{"formula": "OSG network (SiCOH) of composition Si27C18O45H54 with 1.5 silicon atoms per CH3 group", "case": "reaction Si-O + H2S → Si-SH + H-O of one molecule with one Si-O bond, representative scissile bond of 1.62 Å, attacked Si center 4-fold coordinated by O, departing O 2-fold by Si with a bond angle of 139°", "xc": "transition-state theory on r²SCAN+rVV10", "remark": "not checked against measurements; the glass is a bond-switching model; rough, as the saddle's unstable mode wasn't resolved; no tunnelling or back reaction", "lg A at 900 °C (prefactor A in s⁻¹, incl. ZPVE contribution)": 11.0}
{"formula": "amorphous phosphosilicate with a 1:8 phosphorus-to-silicon atom ratio (represented by Si32P4O74)", "case": "reaction Si-O + NH3 → Si-NH2 + H-O of one molecule with one Si-O bond, representative scissile bond of 1.6 Å, attacked Si center 4-fold coordinated by O, departing O 2-fold by Si with a bond angle of 161°", "xc": "transition-state theory on r²SCAN+rVV10", "remark": "not checked against measurements; the glass is a bond-switching model; the attacked bond doesn't fully break; no tunnelling or back reaction", "lg A at 900 °C (prefactor A in s⁻¹, incl. ZPVE contribution)": 10.4}
{"formula": "hydrogenated amorphous silicon carbonitride (SiCN:H) with 39% H (modelled as Si36N22C28H54)", "case": "reaction Si-N + H2 → Si-H + H-N of one molecule with one Si-N bond, at one 1.78 Å bond picked as typical, with the attacked Si bonded to 3 N and 1 C, and the leaving N to 3 Si at angles of 120° and 125° to the bond", "xc": "transition-state theory on r²SCAN+rVV10", "remark": "not checked against measurements; the glass is a bond-switching model; other bonds change too; the highest of 3 saddles; a higher saddle may lie on the way; no tunnelling or back reaction", "lg A at 25 °C (prefactor A in s⁻¹, incl. ZPVE contribution)": 10.6, "log10(k/s⁻¹) at 400 °C, with the molecule already next to the bond": -6.7, "log10 per-bond rate (s⁻¹, equilibrated with 1 bar of gas, 400 °C)": -11.2, "lg A at 400 °C (prefactor A in s⁻¹, incl. ZPVE contribution)": 10.7, "log10(k/s⁻¹) at 900 °C, with the molecule already next to the bond": 0.5, "log10 per-bond rate (s⁻¹, equilibrated with 1 bar of gas, 900 °C)": -3.8}
{"formula": "hydrogenated amorphous silicon nitride (SiN:H) with 20% H (modelled as Si44N62H26)", "case": "reaction Si-H + HF → Si-F + H2 of one molecule with one Si-H bond, at one 1.47 Å bond picked as typical, with the attacked Si bonded to H at 1.47, N at 1.72, N at 1.75 and N at 1.85 Å, and the leaving H to 1 Si", "xc": "transition-state theory on r²SCAN+rVV10", "remark": "not checked against measurements; the glass is a bond-switching model; other bonds change too; no tunnelling or back reaction", "lg A at 25 °C (prefactor A in s⁻¹, incl. ZPVE contribution)": 14.5, "log10(k/s⁻¹) at 400 °C, with the molecule already next to the bond": 3.5, "log10 per-bond rate (s⁻¹, equilibrated with 1 bar of gas, 400 °C)": -3.2, "lg A at 400 °C (prefactor A in s⁻¹, incl. ZPVE contribution)": 13.8, "log10(k/s⁻¹) at 900 °C, with the molecule already next to the bond": 7.7, "log10 per-bond rate (s⁻¹, equilibrated with 1 bar of gas, 900 °C)": 0.7}
{"formula": "amorphous SiOCN with 11% H (modelled as Si40O40N18C10H14)", "case": "reaction Si-N + H2 → Si-H + H-N of one molecule with one Si-N bond, at one 1.77 Å bond picked as typical, with the attacked Si bonded to 1 O, 2 N and 1 C, and the leaving N to 3 Si at angles of 107° and 122° to the bond", "xc": "transition-state theory on r²SCAN+rVV10", "remark": "not checked against measurements; the glass is a bond-switching model; the attacked bond doesn't fully break; no tunnelling or back reaction", "lg A at 900 °C (prefactor A in s⁻¹, incl. ZPVE contribution)": 12.5}
{"formula": "amorphous-phase ZrSiO4", "case": "reaction Zr-O + H2O → Zr-OH + H-O of one molecule with one Zr-O bond, at one representative 2.23 Å Zr–O bond, attacked Zr coordinated by 7 O, leaving O by 4 Zr at 97°, 109° and 140° to that bond", "xc": "transition-state theory on r²SCAN+rVV10", "remark": "not checked against measurements; a learned potential made the glass; other bonds change too; includes the molecule's move from another atom, where it may react more easily; rough, as the saddle's unstable mode wasn't resolved; the attacked bond doesn't fully break; no tunnelling or back reaction", "lg A at 25 °C (prefactor A in s⁻¹, incl. ZPVE contribution)": 13.8, "lg A at 400 °C (prefactor A in s⁻¹, incl. ZPVE contribution)": 13.0, "lg A at 900 °C (prefactor A in s⁻¹, incl. ZPVE contribution)": 12.8}
{"formula": "organosilicate glass (SiCOH) with CH3/Si = 1/3 (Si30C10O55H30 model)", "case": "reaction Si-O + H2 → Si-H + H-O of one molecule with one Si-O bond, breaking one 1.62 Å bond, chosen for its low saddle-point energy, between an attacked Si with 4 O ligands and a leaving O linking 2 Si at an angle of 122°", "xc": "transition-state theory on r²SCAN+rVV10", "remark": "not checked against measurements; the glass is a bond-switching model; no tunnelling or back reaction", "lg A at 25 °C (prefactor A in s⁻¹, incl. ZPVE contribution)": 8.9, "log10(k/s⁻¹) at 400 °C, with the molecule already next to the bond": -7.7, "log10 per-bond rate (s⁻¹, equilibrated with 1 bar of gas, 400 °C)": -9.5, "lg A at 400 °C (prefactor A in s⁻¹, incl. ZPVE contribution)": 8.8, "log10(k/s⁻¹) at 900 °C, with the molecule already next to the bond": -0.8, "log10 per-bond rate (s⁻¹, equilibrated with 1 bar of gas, 900 °C)": -2.6}
{"formula": "fluorine-doped silicate glass (SiOF) with 7 at% F (Si36F8O68 supercell)", "case": "reaction Si-F + H2 → Si-H + HF of one molecule with one Si-F bond, one typical 1.58 Å bond, first coordination shell of the target Si: 1 × F at 1.58 Å and 3 × O at 1.60, 1.61, 1.61 Å, leaving F 1-fold coordinated by Si", "xc": "transition-state theory on r²SCAN+rVV10", "remark": "not checked against measurements; the glass is a bond-switching model; no tunnelling or back reaction", "lg A at 900 °C (prefactor A in s⁻¹, incl. ZPVE contribution)": 10.1}